Computed values

Si(100)-(2×1):H with H–Si–Si–H dimers, C atom (in C2H2; bonded to H and C, and to Si of the surface; one of 2 alike) of reacted C2H2 (inserted into a surface Si-Si bond), surface concentration Γ = 0.85 nm⁻² / r2SCAN on r2SCAN+rVV10 geometries (remark: other products may be lower; less sure, as electrons probably drifted into a level that the hole pulls down) / net Bader charge of the core-ionized carbon atom, core-hole charge included -1.46 e / adsorbate's uptake of Bader electrons in response to core ionisation (overstates the charge transfer) 0.52
AlN(0001) with its top Al layer fully capped by NH2 and NH3 in a 3:1 ratio, C atom (bonded to 3 H and Al; one of 2 alike) of intact adsorbed AlMe2Cl, surface concentration Γ = 1.00 nm⁻² / r2SCAN on r2SCAN+rVV10 geometries (remark: the slab has an unscreened polarization field) / Bader atomic charge q(C) in the electronic ground state -0.71 e / net Bader charge of the core-ionized carbon atom, core-hole charge included -1.37 e / adsorbate's uptake of Bader electrons in response to core ionisation (overstates the charge transfer) 0.10 / initial-state C 1s CLS range over like atoms (max − min) 0.05 eV
CuAu-I ordered GaInAs2, complex of carbon on the arsenic site and carbon on the arsenic site, In and Ga in alternate (001) planes (the real alloy is mostly random), charge +2, atom: C with 1 C at 1.26 Å and 1 Ga at 2.09 Å, part of the defect / r2SCAN (remark: leaves out electrons in basins with no nucleus) / ground-state q_Bader(C) -0.17 e
am-SiO2 with a surface OH concentration of 4.1 per nm², C atom (in CH2O; bonded to 2 H and O, and to O of the surface) of reacted HCHO (inserted into a surface Si-O bond), surface concentration Γ = 0.69 nm⁻² / r2SCAN on r2SCAN+rVV10 geometries (remark: one small patch, and a learned potential made the glass; the surface is metastable, as it has a lower form; other products may be lower) / Bader atomic charge q(C) in the electronic ground state 1.06 e / net Bader charge of the core-ionized carbon atom, core-hole charge included -0.03 e / adsorbate's uptake of Bader electrons in response to core ionisation (overstates the charge transfer) 0.65
gaseous (1,5-cyclooctadiene)dimethylplatinum (PtMe2(cod)), C atom (bonded to 3 H and Pt; one of 2 alike), isolated molecule / r2SCAN on r2SCAN+rVV10 geometries / Bader atomic charge q(C) in the electronic ground state -0.23 e / net Bader charge of the core-ionized carbon atom, core-hole charge included -1.07 e
am-Al2O3 with a surface OH concentration of 7.2 per nm², C atom (bonded to 3 H and C) of intact adsorbed SiMe3(OEt), surface concentration Γ = 0.90 nm⁻² / r2SCAN on r2SCAN+rVV10 geometries (remark: one small patch, and a learned potential made the glass; the surface is metastable, as it has a lower form) / Bader atomic charge q(C) in the electronic ground state -0.06 e / net Bader charge of the core-ionized carbon atom, core-hole charge included -1.10 e / adsorbate's uptake of Bader electrons in response to core ionisation (overstates the charge transfer) 0.07
clean RuAl(110), C atom (in C5CrO5; bonded to O and Cr, and to 2 Ru and Al of the surface; one of 2 alike) of reacted Cr(CO)6 (split into C5CrO5 (on Al and Ru) and CO (on Al and Ru)), surface concentration Γ = 1.00 nm⁻² / r2SCAN on r2SCAN+rVV10 geometries (remark: other products may be lower) / Bader atomic charge q(C) in the electronic ground state 0.17 e / net Bader charge of the core-ionized carbon atom, core-hole charge included -0.45 e / adsorbate's uptake of Bader electrons in response to core ionisation (overstates the charge transfer) 1.04 / initial-state C 1s CLS range over like atoms (max − min) 0.31 eV
clean m-HfO2(-111), C atom (bonded to 2 H and C, and to Hf of the surface; one of 2 alike) of intact adsorbed C2H4, surface concentration Γ = 0.76 nm⁻² / r2SCAN on r2SCAN+rVV10 geometries / Bader atomic charge q(C) in the electronic ground state -0.10 e / net Bader charge of the core-ionized carbon atom, core-hole charge included -1.25 e / adsorbate's uptake of Bader electrons in response to core ionisation (overstates the charge transfer) 0.20 / initial-state C 1s CLS range over like atoms (max − min) 0.11 eV
bare Ta(110), C atom (in C2H5S; bonded to 2 H, C and S) of reacted EtSH (split into C2H5S (on Ta) and H (on Ta)), coverage 0.81 per nm² / r2SCAN on r2SCAN+rVV10 geometries (remark: other products may be lower) / Bader atomic charge q(C) in the electronic ground state -0.15 e / net Bader charge of the core-ionized carbon atom, core-hole charge included -1.09 e / adsorbate's uptake of Bader electrons in response to core ionisation (overstates the charge transfer) 0.71
4H-SiC, niobium on the silicon site, 4H polytype, charge +1, on the Si site with 4 C at 1.88 to 1.89 Å, atom: C with 3 Si at 1.88 to 1.89 Å and 1 Nb at 2.02 Å, 2.0 Å from the defect / r2SCAN / ground-state q_Bader(C) -2.41 e / shift in the QTAIM atomic charge of C from its value in the defect-free crystal 0.32 e
bare (010) surface of NiSi (space group Pnma, b < a and b < c), C atom (in C8H13Pt; bonded to 3 H and C) of reacted Pt(MeCp)Me3 (split into C8H13Pt (on Si) and CH3 (on Si)), surface concentration Γ = 0.89 nm⁻² / r2SCAN on r2SCAN+rVV10 geometries (remark: the thin slab distorts; the surface is metastable, as it has a lower form; other products may be lower; the hole is probably overscreened in this small cell; a charge-transfer final state, so the main line may lie higher) / net Bader charge of the core-ionized carbon atom, core-hole charge included -1.11 e / adsorbate's uptake of Bader electrons in response to core ionisation (overstates the charge transfer) 0.52
bare Ru(0001) slab, C atom (in C8H20N2Si; bonded to 3 H and C; C-C 1.52 Å; one of 3 alike) of reacted SiH2(NHtBu)2 (split into C8H21N2Si (on Ru) and H (on Ru)), surface concentration Γ = 0.63 nm⁻² / r2SCAN on r2SCAN+rVV10 geometries (remark: other products may be lower) / Bader atomic charge q(C) in the electronic ground state -0.04 e / net Bader charge of the core-ionized carbon atom, core-hole charge included -1.12 e / adsorbate's uptake of Bader electrons in response to core ionisation (overstates the charge transfer) 0.46 / initial-state C 1s CLS range over like atoms (max − min) 0.28 eV
β-Si3N4(0001) with 6.0 F and 6.0 NH per nm², C atom (in C4H12HfO4; bonded to 3 H and O; C-O 1.39 Å; one of 3 alike) of reacted Hf(OMe)4 (turned into C4H12FHfO4 (with F from the slab, on Si)), surface concentration Γ = 0.67 nm⁻² / r2SCAN on r2SCAN+rVV10 geometries (remark: other products may be lower) / Bader atomic charge q(C) in the electronic ground state 0.60 e / net Bader charge of the core-ionized carbon atom, core-hole charge included -0.50 e / adsorbate's uptake of Bader electrons in response to core ionisation (overstates the charge transfer) 0.09 / initial-state C 1s CLS range over like atoms (max − min) 0.27 eV
bare Rh(111) slab, C atom (in C8H10O2Ru; bonded to O and Ru, and to Rh of the surface; one of 2 alike) of the adsorbed product of the step Ru(dmbd)(CO)3 → Ru(dmbd)(CO)2* + CO* (dmbd = 2,3-dimethylbutadiene), surface concentration Γ = 1.01 nm⁻² / r2SCAN on r2SCAN+rVV10 geometries (remark: the product may have lower forms) / Bader atomic charge q(C) in the electronic ground state 0.87 e / net Bader charge of the core-ionized carbon atom, core-hole charge included 0.20 e / adsorbate's uptake of Bader electrons in response to core ionisation (overstates the charge transfer) 1.00 / initial-state C 1s CLS range over like atoms (max − min) 0.08 eV
bare TiN(100), C atom (in C3H9Si; bonded to 3 H and Si; one of 2 alike) of reacted SiMe3Cl (split into C3H9Si (on N and Ti) and Cl (on Ti)), coverage 0.86 per nm² / r2SCAN on r2SCAN+rVV10 geometries (remark: other products may be lower) / Bader atomic charge q(C) in the electronic ground state -0.76 e / net Bader charge of the core-ionized carbon atom, core-hole charge included -1.45 e / adsorbate's uptake of Bader electrons in response to core ionisation (overstates the charge transfer) 0.44 / initial-state C 1s CLS range over like atoms (max − min) 0.12 eV
gaseous bis(acetylacetonato)platinum (Pt(acac)2), C atom (bonded to 3 H and C; one of 4 alike), isolated molecule / r2SCAN on r2SCAN+rVV10 geometries / Bader atomic charge q(C) in the electronic ground state -0.04 e / net Bader charge of the core-ionized carbon atom, core-hole charge included -1.12 e